## Lu-Co-Ga compound Lu2CoGa3 in P-3m1, no. 164
r2SCAN+rVV10 results
bulk modulus B: 99 GPa

## Ta4N5 in I4/m
PBEsol results
bulk modulus B: 314 GPa

## Mg2V3O8 (magnesium vanadium oxide) in P63mc, no. 186
r2SCAN+U results
bulk modulus B: 152 GPa

## SrPbSe2 (strontium lead selenide) in P4/mmm, no. 123
r2SCAN+rVV10 results
bulk modulus B: 50 GPa

## KGdS2 (potassium gadolinium sulfide) in R-3m, no. 166
r2SCAN results
bulk modulus B: 46 GPa

## Y7SbS5 in Cmcm, no. 63
r2SCAN+rVV10 results
bulk modulus B: 91 GPa

## Ta-Ni-Cu compound TaNi5Cu2 in I4/mmm, no. 139
r2SCAN results
bulk modulus B: 213 GPa

## Ti3Nb2MoB4 in Amm2
r2SCAN results
bulk modulus B: 227 GPa

## Zr-Co-Ga compound ZrCo4Ga3 in R-3m, no. 166
r2SCAN results
bulk modulus B: 161 GPa

## CsCl-type OsAl
r2SCAN results
bulk modulus B: 257 GPa

## Cu8HgMn7O16 (copper mercury manganese oxide) in P-1, no. 2
r2SCAN+U results
bulk modulus B: 121 GPa

## Ag-Ga compound Ag5Ga in C2/m, no. 12
r2SCAN+rVV10 results
bulk modulus B: 109 GPa